First-principles data

Task: estimate the r2SCAN result for AuGa2 in Fm-3m.
Answer: states at Fermi level with spin-orbit coupling 0.28 per eV per atom